crystal	space group	case	method	remark	rate of change of the diffusion barrier with equibiaxial tensile strain in the (001) plane [meV/%]	lower limit over orientations of the slope of hopping barrier versus tensile strain, uniaxial loading along [100] [meV/%]	highest change in migration barrier per unit tensile strain over all orientations, uniaxial stress along [100] [meV/%]
4H-SiC	P63mc	Co migration by the interstitial mechanism, path: the lowest for long-range travel within one plane, charge +1	hybrid DFT (HSE06)	the supercell may bias an open shell's anisotropy; not checked against measurements	-87	-99	21